DFT results

* V2Mo5 (C2/m): r2SCAN phonon cutoff energy 38 meV
* ZrTe4 (P4/mcc): PBEsol + spin-orbit coupling phonon cutoff energy 28 meV
* Ir4Si5 (P2_1/m): r2SCAN phonon cutoff energy 63 meV
* BaRh2Sn2 (I4/mmm): r2SCAN phonon cutoff energy 27 meV
* YCd3 (Fm-3m): r2SCAN phonon cutoff energy 22 meV
* ordered Mg0.5Zn0.5Se (P-4m2), CB electrons: PBEsol on HSE06 bands phonon cutoff energy 43 meV
* Rh5Ga6 (Immm): r2SCAN phonon cutoff energy 32 meV
* InBi (P4/nmm): PBEsol + spin-orbit coupling phonon cutoff energy 15 meV
* Mg4RuIrGe2 (P-6m2): r2SCAN phonon cutoff energy 41 meV
* CaBe13 (Fm-3c): r2SCAN phonon cutoff energy 89 meV
* ordered Zr0.5Ti0.5Sb0.5P0.5 (P6_3mc): r2SCAN phonon cutoff energy 48 meV
* Au4Al (P2_13): r2SCAN phonon cutoff energy 33 meV
* InAl2N3 (Cmc2_1), CB electrons: PBEsol on HSE06 bands phonon cutoff energy 105 meV
* BaPtGe (P2_13): PBEsol + spin-orbit coupling phonon cutoff energy 30 meV
* ordered Ga0.875Al0.125P (F-43m), valence-band holes: PBEsol on HSE06 bands + spin-orbit coupling (remark: The power factor isn't converged with the carriers' mesh of wavevectors) phonon cutoff energy 56 meV
* Ca2PtGe3 (P6/mmm): PBEsol + spin-orbit coupling phonon cutoff energy 34 meV